Simulation summary

In2GaAlO6 (space group P-1) by HSE06 hybrid DFT => computed E$_g$ 3.8 eV